DFT results

With r²SCAN with semicore states, we obtain for an O atom (bonded to 1 Ga and 2 Zn at 1.77 to 2.06 Å) in a-Ga-Zn-O (cation ratio Ga:Zn = 1:1) (quenched structure 2, no defects) (remark: such values missed their lab check; a learned potential made the glass) a quadrupole coupling C_Q of ¹⁷O of -4.42 MHz.
Calculations on an O atom (bonded to 4 Zn at 1.90 to 2.04 Å) in amorphous Ga-Zn oxide (Ga:Zn = 1:5) (defect-free, quenched sample 2) with HSE06 on r²SCAN geometries (remark: such values missed their lab check; a learned potential made the glass) yield a quadrupole coupling C_Q of ¹⁷O of -1.95 MHz.
Calculations on an O atom (bonded to 3 In and 1 Ga; 3.83 Å from the defect) at an O vacancy holding one H (charge +1; as H on metal; the missing O was bonded to 1 In and 3 Ga; nearest metals Ga at 2.0 Å, Ga at 2.3 Å, Ga at 2.4 Å, In at 2.5 Å and Ga at 3.7 Å) in amorphous InGaZnO4 with LAK on r²SCAN geometries (remark: such values missed their lab check; a learned potential made the glass) yield a quadrupole coupling C_Q of ¹⁷O of -2.11 MHz.
With r2SCAN meta-GGA, we obtain for an O atom (bonded to 1 In, 1 Ga and 2 Zn; 3.56 Å from the defect) at an O vacancy (charge +2; the missing O was bonded to 2 Ga and 1 Zn; nearest metals Ga at 1.8 Å, Zn at 2.0 Å, Ga at 2.7 Å, Zn at 3.0 Å and Zn at 3.5 Å) in amorphous 1:3:6 indium-gallium-zinc oxide (remark: such values missed their lab check; a learned potential made the glass; includes a lasting rearrangement of the glass) a quadrupole coupling C_Q of ¹⁷O of 2.57 MHz and a field-gradient asymmetry η of 0.15.
Calculations on an O atom (bonded to 1 In and 2 Zn at 1.90 to 2.03 Å) in a-In-Zn-O (cation ratio In:Zn = 1:2) (quenched structure 2, no defects) with LAK on r²SCAN geometries (remark: such values missed their lab check; a learned potential made the glass) yield a quadrupole coupling C_Q of ¹⁷O of 3.79 MHz.
With LAK on r²SCAN geometries, we obtain for an O atom (bonded to 3 In and 1 Zn; 2.73 Å from the defect) at an O vacancy (charge 0; the missing O was bonded to 3 In and 2 Zn; nearest metals In at 1.5 Å, Zn at 2.2 Å, Zn at 2.3 Å, In at 2.6 Å and In at 2.6 Å) in a-In-Zn-O (cation ratio In:Zn = 1:5) (remark: such values missed their lab check; a learned potential made the glass) a quadrupole coupling C_Q of ¹⁷O of 3.63 MHz.
Calculations on an O atom (neighbours Zn at 1.93 Å (which has 4 O), Zn at 1.94 Å (4 O), Zn at 1.96 Å (4 O), In at 2.09 Å (5 O); 2.98 Å from the defect) at an O vacancy (charge +2; the missing O was bonded to 2 In and 2 Zn; nearest metals Zn at 2.2 Å, Zn at 2.7 Å, In at 2.9 Å, Ga at 3.1 Å and Ga at 3.1 Å) in amorphous 3:1:1 indium-gallium-zinc oxide with r2SCAN meta-GGA (remark: such values missed their lab check; a learned potential made the glass) yield a quadrupole coupling C_Q of ¹⁷O of 2.57 MHz and a field-gradient asymmetry η of 0.33.
Calculations on an O atom (bonded to 1 In, 2 Ga and 1 Zn; to 1 In and 2 Ga without the defect; 3.40 Å from the defect) at an O vacancy (charge +2; the missing O was bonded to 2 Ga and 1 Zn; nearest metals Zn at 2.0 Å, Ga at 2.2 Å, Ga at 2.3 Å, Ga at 2.5 Å and Ga at 3.3 Å) in amorphous 2:1:1 indium-gallium-zinc oxide with LAK on r²SCAN geometries (remark: such values missed their lab check; a learned potential made the glass) yield a quadrupole coupling C_Q of ¹⁷O of 3.26 MHz.
With r2SCAN meta-GGA, we obtain for an O atom (bonded to 2 In and 1 Ga; 3.20 Å from the defect) at an O vacancy holding one H (charge -1; as H on metal; the missing O was bonded to 2 In and 1 Ga; nearest metals In at 1.7 Å, In at 1.8 Å, In at 2.1 Å, In at 3.0 Å and In at 3.6 Å) in amorphous 4:1:1 indium-gallium-zinc oxide (remark: such values missed their lab check; a learned potential made the glass; it may ionize in a larger cell; metals trap two of the electrons, and in HSE06 such forms are almost never as stable as charge +1) a quadrupole coupling C_Q of ¹⁷O of 4.63 MHz and a field-gradient asymmetry η of 0.73.
With r2SCAN meta-GGA, we obtain for an O atom (bonded to 2 In and 1 Ga; 3.33 Å from the defect) at an O vacancy (charge 0; the missing O was bonded to 2 In and 1 Ga; nearest metals Ga at 1.7 Å, In at 1.9 Å, In at 2.0 Å, Ga at 3.7 Å and In at 3.7 Å) in a-In-Ga-O (cation ratio In:Ga = 1:1) (remark: such values missed their lab check; a learned potential made the glass; the structure isn't a minimum in HSE06) a quadrupole coupling C_Q of ¹⁷O of 3.86 MHz and a field-gradient asymmetry η of 0.55.
With r2SCAN meta-GGA, we obtain for an O atom (bonded to 4 In; 2.90 Å from the defect) at an O vacancy holding one H (charge +1; as H on metal; the missing O was bonded to 4 In; nearest metals In at 2.2 Å, In at 2.2 Å, In at 2.3 Å, In at 2.3 Å and In at 3.4 Å) in amorphous 10:1:1 indium-gallium-zinc oxide (remark: such values missed their lab check; a learned potential made the glass) a quadrupole coupling C_Q of ¹⁷O of 1.95 MHz and a field-gradient asymmetry η of 0.63.
With HSE06 on r²SCAN geometries, we obtain for an O atom (bonded to 1 Ga and 2 Zn; 2.65 Å from the defect) at interstitial H (charge +1; as a hydroxyl; nearest metals Zn at 2.4 Å, Zn at 2.5 Å, Ga at 2.6 Å, In at 2.7 Å and In at 2.8 Å) in amorphous In-Ga-Zn oxide (In:Ga:Zn = 4:2:3) (remark: such values missed their lab check; a learned potential made the glass) a quadrupole coupling C_Q of ¹⁷O of 4.47 MHz.